{"formula": "Mg17PtAl11", "sg": "Cm, #8", "xc": "DFT (r2SCAN)", "EFG V_zz (Pt) [×10²¹ V/m²]": 2.98, "asymmetry parameter of the electric field gradient at Pt": 0.76}
{"formula": "Y3Co2Pt", "sg": "P4/mmm, #123", "xc": "DFT (r2SCAN)", "EFG V_zz (Pt) [×10²¹ V/m²]": -13.6, "asymmetry parameter of the electric field gradient at Pt": 0.00}
{"formula": "Ba2IrSi", "sg": "P-3m1, #164", "xc": "DFT (r2SCAN)", "EFG V_zz (Ir) [×10²¹ V/m²]": -28.0, "asymmetry parameter of the electric field gradient at Ir": 0.00}
{"formula": "Hf5TiFe4", "sg": "P4/mmm, #123", "xc": "DFT (r2SCAN)", "EFG V_zz (Ti) [×10²¹ V/m²]": 1.51, "asymmetry parameter of the electric field gradient at Ti": 0.00, "magnitude of e²qQ/h at the Ti site [MHz]": 9.00, "position of the highest-frequency peak in the titanium NQR spectrum [MHz]": 1.93}
{"formula": "La2PtSn3", "sg": "Cm, #8", "xc": "DFT (r2SCAN)", "EFG V_zz (Pt) [×10²¹ V/m²]": -8.29, "asymmetry parameter of the electric field gradient at Pt": 0.35}
{"formula": "MgIrF6", "sg": "R-3, #148", "xc": "DFT (r2SCAN)", "EFG V_zz (Ir) [×10²¹ V/m²]": 45.4, "asymmetry parameter of the electric field gradient at Ir": 0.00}
{"formula": "RuIr2Ga4", "sg": "I4/mmm, #139", "xc": "DFT (r2SCAN)", "EFG V_zz (Ru) [×10²¹ V/m²]": -3.27, "magnitude of e²qQ/h at the Ru site [MHz]": 36.4, "position of the highest-frequency peak in the ruthenium NQR spectrum [MHz]": 10.9, "EFG V_zz (Ir) [×10²¹ V/m²]": -6.82, "asymmetry parameter of the electric field gradient at Ir": 0.33}
{"formula": "Y4Al3", "sg": "P6/mmm", "xc": "DFT (r2SCAN)", "EFG V_zz (Al) [×10²¹ V/m²]": 2.03, "asymmetry parameter of the electric field gradient at Al": 0.26, "magnitude of e²qQ/h at the Al site [MHz]": 7.20, "position of the highest-frequency peak in the aluminum NQR spectrum [MHz]": 2.13}
{"formula": "Sr3MgIr2O9", "sg": "P-3m1, #164", "xc": "DFT (r2SCAN)", "EFG V_zz (Ir) [×10²¹ V/m²]": -1.95, "asymmetry parameter of the electric field gradient at Ir": 0.00, "magnitude of e²qQ/h at the Ir site [MHz]": 38.5, "position of the highest-frequency peak in the iridium NQR spectrum [MHz]": 19.2}
{"formula": "CdOsBr6", "sg": "C2/m, #12", "xc": "r2SCAN+rVV10", "EFG V_zz (Os) [×10²¹ V/m²]": 26.7, "asymmetry parameter of the electric field gradient at Os": 0.04, "magnitude of e²qQ/h at the Os site [MHz]": 554, "position of the highest-frequency peak in the osmium NQR spectrum [MHz]": 277}
{"formula": "Y2Cu2Si", "sg": "C2/c, #15", "xc": "DFT (r2SCAN)", "EFG V_zz (Y) [×10²¹ V/m²]": 4.50, "asymmetry parameter of the electric field gradient at Y": 0.77, "EFG V_zz (Cu) [×10²¹ V/m²]": 3.48, "asymmetry parameter of the electric field gradient at Cu": 0.06, "magnitude of e²qQ/h at the Cu site [MHz]": 18.5, "position of the highest-frequency peak in the copper NQR spectrum [MHz]": 9.26}
{"formula": "HgRuBr6", "sg": "C2/m, #12", "xc": "r2SCAN+rVV10", "EFG V_zz (Hg) [×10²¹ V/m²]": 37.1, "asymmetry parameter of the electric field gradient at Hg": 0.27, "magnitude of e²qQ/h at the Hg site [MHz]": 347, "position of the highest-frequency peak in the mercury NQR spectrum [MHz]": 176}
{"formula": "RbAu2SbSe4", "sg": "I222", "xc": "r2SCAN+rVV10", "EFG V_zz (Au) [×10²¹ V/m²]": -42.3, "asymmetry parameter of the electric field gradient at Au": 0.23}
{"formula": "ScHfIr4Si2", "sg": "Amm2, #38", "xc": "DFT (r2SCAN)", "EFG V_zz (Hf) [×10²¹ V/m²]": -5.97, "asymmetry parameter of the electric field gradient at Hf": 0.04}
{"formula": "IrCu2Zn", "sg": "I-4m2, #119", "xc": "DFT (r2SCAN)", "EFG V_zz (Ir) [×10²¹ V/m²]": 4.41, "asymmetry parameter of the electric field gradient at Ir": 0.00, "magnitude of e²qQ/h at the Ir site [MHz]": 87.0, "position of the highest-frequency peak in the iridium NQR spectrum [MHz]": 43.5}
{"formula": "ZrAu2", "sg": "P6/mmm", "xc": "DFT (r2SCAN)", "EFG V_zz (Au) [×10²¹ V/m²]": 24.8, "asymmetry parameter of the electric field gradient at Au": 0.00}
{"formula": "Co2Pd2Pt", "sg": "Immm, #71", "xc": "DFT (r2SCAN)", "EFG V_zz (Pt) [×10²¹ V/m²]": -6.55, "asymmetry parameter of the electric field gradient at Pt": 0.76}
{"formula": "RbK2Hg2Br7", "sg": "I4/mmm, #139", "xc": "r2SCAN+rVV10", "EFG V_zz (Hg) [×10²¹ V/m²]": -7.43, "asymmetry parameter of the electric field gradient at Hg": 0.00, "magnitude of e²qQ/h at the Hg site [MHz]": 69.6, "position of the highest-frequency peak in the mercury NQR spectrum [MHz]": 34.8}
{"formula": "Cs2AgHg2Br8", "sg": "C2/m", "xc": "r2SCAN+rVV10", "EFG V_zz (Ag) [×10²¹ V/m²]": 4.74}
{"formula": "La3RhIrPtSn3", "sg": "P-6, #174", "xc": "DFT (r2SCAN)", "EFG V_zz (Ir) [×10²¹ V/m²]": 46.7, "asymmetry parameter of the electric field gradient at Ir": 0.00, "magnitude of e²qQ/h at the Ir site [MHz]": 922, "position of the highest-frequency peak in the iridium NQR spectrum [MHz]": 461, "EFG V_zz (Pt) [×10²¹ V/m²]": 43.4, "asymmetry parameter of the electric field gradient at Pt": 0.00}
{"formula": "CaHgSiO4·H2O", "sg": "Cc, #9", "xc": "DFT (r2SCAN)", "EFG V_zz (Hg) [×10²¹ V/m²]": -52.0, "asymmetry parameter of the electric field gradient at Hg": 0.25}
{"formula": "PtCuAl3", "sg": "P21/m", "xc": "DFT (r2SCAN)", "EFG V_zz (Pt) [×10²¹ V/m²]": 5.72, "asymmetry parameter of the electric field gradient at Pt": 0.51}
{"formula": "Y2PtAu3", "sg": "Pmm2", "xc": "DFT (r2SCAN)", "EFG V_zz (Pt) [×10²¹ V/m²]": 25.4, "asymmetry parameter of the electric field gradient at Pt": 0.71}
{"formula": "CaAuGa4", "sg": "Cmcm, #63", "xc": "DFT (r2SCAN)", "EFG V_zz (Au) [×10²¹ V/m²]": 4.62, "asymmetry parameter of the electric field gradient at Au": 0.09}